* Cd6 S3 Se2 Te1 [P1]: PET-MAD-S 1.6 (machine-learned potential) bulk modulus 51 GPa
* Al3 In1 P1 Sb3 [Pmm2]: HSE06 bulk modulus 59 GPa
* InGa4P5 [R3m]: GFN1-xTB (tight binding) bulk modulus 71 GPa
* BaCu2InS4 [I-42m]: PET-OMAD-S (machine-learned potential) bulk modulus 60 GPa
* AuZn5 intermetallic [P-62m]: MACE-MPA-0 (machine-learned potential) bulk modulus 87 GPa
* cubic BAs [F-43m]: PBEsol bulk modulus 141 GPa [observed: bulk modulus = 142 GPa (cubic, single crystal)]
* Au7Cu intermetallic [Fm-3m]: vdW-DF3-opt1 bulk modulus 164 GPa
* RbNa2P [Pmmn]: PET-OMAD-S (machine-learned potential) bulk modulus 16 GPa
* NiCo3 [Pmmm]: MACE-MPA-0 (machine-learned potential) bulk modulus 215 GPa
* hafnium zirconium niobium nitride HfZrNbN3 [P63mc]: PET-OMat-S (machine-learned potential) bulk modulus 263 GPa
* CaYSn2 intermetallic [P4/mmm]: HSE06 bulk modulus 52 GPa
* RuRhGa2 intermetallic [P4/mmm]: PBEsol bulk modulus 222 GPa
* Ta3W6Ti2Nb [Immm]: PBEsol bulk modulus 241 GPa
* Zr3NbPd2 intermetallic [P4/mmm]: MACE-MPA-0 (machine-learned potential) bulk modulus 121 GPa
* titanium nickel silicide TiNi2Si2 [I4/mmm]: PBEsol bulk modulus 181 GPa
* cesium calcium magnesium fluoride Cs2CaMgF6 [Fm-3m]: PBEsol bulk modulus 61 GPa
* Zr3Ag2AuAl3 intermetallic [P-62m]: PET-MAD-S 1.6 (machine-learned potential) bulk modulus 112 GPa
* Cl6 K1 Na1 Te1 [P312]: PET-OMAD-S (machine-learned potential) bulk modulus 10 GPa
* Hf2CrRh intermetallic [P4/mmm]: PBEsol bulk modulus 173 GPa
* Na2LiInI4 [I4/mmm]: PET-OMat-S (machine-learned potential) bulk modulus 14 GPa
* Li3TaS4 [P-43m]: SOGGA bulk modulus 12 GPa
* Hf2ZrPt intermetallic [P4/mmm]: PBEsol bulk modulus 138 GPa
* Al3 Au1 Cu1 Ni1 Zr3 [P-6]: EAM (force field) bulk modulus 109 GPa
* Sc2RhZn3 intermetallic [R-3m]: PET-OMat-S (machine-learned potential) bulk modulus 103 GPa